Simulation summary

Task: estimate the MS2 result for a neutral Al-on-As antisite defect in Al3PAs2 (I-4m2) (calculated in a cell of 30 atoms).
Answer: calculated largest eigenvalue gap in the neighborhood of the Fermi level 0.479 eV and calculated HOMO-LUMO gap 0.319 eV

Task: estimate the GGA-PBE result for the CoFeCaAs2 (100) surface (I-4m2) (5.8 Å thin film) (remark: doubtful: the cell's symmetry or starting geometry may have kept it from a lower structure).
Answer: average DOS within approximately ±0.2 eV of the Fermi level 0.944 states/eV per atom

Q: What does GGA-PBEsol give for AlGa2ScO6 (R3)?
A: The atomic volume is 9.9 Å^3/atom.

Q: What does GGA-PBE give for the neutral B interstitial in NbAs2 (C2/m) (calculated in a cell of 36 atoms)?
A: The maximum host-atom displacement is 0.383 Å.

Task: estimate the SevenNet-0 (machine-learned potential) result for the (11-20) surface of Mg2Zn3S3Se2 (R3m) (3.9 Å film).
Answer: surface formation energy 0.32 J/m^2

Task: estimate the GGA-PBE result for a Zn dopant on a Cu site (site 2 of 2) in famatinite (Cu3SbS4) (x_Zn = 16.7%).
Answer: average DOS within approximately ±0.4 eV of the Fermi level 0.390 states/eV per atom

Q: What does RPBE give for the (100) surface of HfTiSi2 (Pmn21) (3.7 Å film)?
A: The E_vac − EF is 3.81 eV.

Task: estimate the PBE+D3(BJ) result for Mg2SiSe6S (R3).
Answer: wavenumber of the lowest-lying optical phonon at the Brillouin zone centre (negative if imaginary) 35.38 cm⁻¹

Q: What does GGA-PBE give for Ga4PN3 (P-43m)?
A: The atomic volume is 13.8 Å^3/atom.

Q: What does GGA-PBEsol give for the hexagonal ZnSe (10-10) surface (6.9 Å thin film)?
A: The surface formation energy is 0.36 J/m^2.
Measurements on ZnSe (F-43m) find a surface energy of 0.6 J/m² ((110) face, fracture energy, fracture experiments).

Task: estimate the SevenNet-0+D3(BJ) (machine-learned potential) result for a neutral O monovacancy (next to 1 Ti) in macedonite (TiPbO3) (30-atom cell, μi = μi(pure element)).
Answer: E_f 4.81 eV

Task: estimate the HSEsol result for a neutral S monovacancy (next to 3 Hf) in SnHfS2Se2 (P3m1) (calculated in a cell of 24 atoms) (remark: doubtful: the moment doesn't fit the electron count, so bands are partly filled on this k-mesh).
Answer: calculated largest eigenvalue gap in the neighborhood of the Fermi level 0.331 eV, calculated HOMO-LUMO gap 0.000 eV, total spin moment per cell 1.5 μ_B and max. atomic spin moment ms 0.191 μ_B

Q: What does DFT-LDA give for a N dopant on an O site (next to 1 Cd and 3 Ga) in Ga3InCd2O8 (R-3m) (1 in every 16 substituted)?
A: The calculated largest eigenvalue gap in the neighborhood of the Fermi level is 0.655 eV and the calculated HOMO-LUMO gap is 0.000 eV.

Task: estimate the GGA-PBEsol result for the cubic Mg2Si (110) surface (11.2 Å thin film).
Answer: surface formation energy 0.90 J/m^2

Task: estimate the GGA-PBE result for the ZrHfO4 (001) surface (P2_1/c) (5.4 Å thin film) (remark: doubtful: it includes the strain energy of another functional's geometry).
Answer: surface formation energy 1.21 J/m^2

Task: estimate the HSE result for a film, in (110) orientation, of MgO (t ≈ 10 Å, outermost Mg atoms replaced with Zn).
Answer: electron affinity (EA) 4.06 eV

Task: estimate the r2SCANh result for HgAg5SbO6 (P-31c).
Answer: calculated largest eigenvalue gap in the neighborhood of the Fermi level 0.551 eV and calculated HOMO-LUMO gap 0.551 eV

Task: estimate the GGA-PBE result for a neutral Si vacancy (site 2 of 3) in open-framework Si (Si24) (Cmcm) (calculated in a cell of 36 atoms) (remark: doubtful: the moment doesn't fit the electron count, so bands are partly filled on this k-mesh).
Answer: total spin moment per cell 0.733 μ_B and max. atomic spin moment ms 0.134 μ_B

Task: estimate the HSE result for Hf2ZrS2Se4 (Cm).
Answer: calculated E_gap 1.32 eV

Q: What does r2SCAN+rVV10 give for a neutral Ni monovacancy in NiPtCoFe3 (P3m1) (36-atom cell, μi = μi(pure element)) (remark: doubtful: it includes the strain energy of another functional's geometry)?
A: The E_f is 1.03 eV.

Q: What does GGA-PBE give for a neutral Pt monovacancy in PtTe2 (P-3m1) (supercell of 27 atoms, under tellurium-rich conditions)?
A: The E_f is 0.85 eV.

Task: estimate the MACE-MPA-0 (machine-learned potential) result for NbTaC2 (P-6m2).
Answer: atomic volume 11.7 Å^3/atom

Q: What does r²SCAN give for a (110) film of GaP (about 10 Å thick)?
A: The valence band maximum below the vacuum level is 5.59 eV.

Task: estimate the WC result for Hf3Ti3Cr2N8 (Immm) (remark: doubtful: it includes the strain energy of another functional's geometry).
Answer: ΔE_mix vs. P4/mmm Ti3CrN4 and P4/mmm Hf3CrN4 23.27 meV/atom

Q: What does PET-OMat-S (machine-learned potential) give for GaAl2N3 (Cm)?
A: The formation energy from the elements is -1.15 eV per atom.

Q: What does GGA-PBE give for ScGaN2 (R3m) (remark: doubtful: it includes the strain energy of another functional's geometry)?
A: The formation energy from the elements is -0.96 eV per atom.

Task: estimate the GGA-PBE result for the PdCoFe (100) surface (I4mm) (4.2 Å thin film).
Answer: surface formation energy 1.82 J/m^2

Q: What does DFT-LDA give for Sc2PBrCl2 (P4/mmm) (remark: doubtful: it includes the strain energy of another functional's geometry)?
A: The ΔE_mix vs. P4/mmm Sc2PBr3 and P4/mmm Sc2PCl3 is 23.84 meV/atom.

Task: estimate the RPBE result for the (11-20) surface of wurtzite AlSb (P63mc) (13.1 Å film) (remark: doubtful: it includes the strain energy of another functional's geometry).
Answer: surface formation energy 0.40 J/m^2

Task: estimate the GGA-PBEsol result for Mg4ZnO5 (C2/m).
Answer: lattice constant a 9.904 Å, cell length b 2.990 Å, unit-cell parameter c 7.314 Å and conventional unit cell angle β 119.5 degrees

Task: estimate the PET-OMat-S (machine-learned potential) result for a 2D form of W4TeS7.
Answer: alloy formation energy referenced to the corresponding WTe2 and WS2 sheets 5.414 meV/atom

Q: What does WC give for W3Ta2C2N3 (P3m1)?
A: The average DOS within approximately ±0.4 eV of the Fermi level is 0.175 states/eV per atom.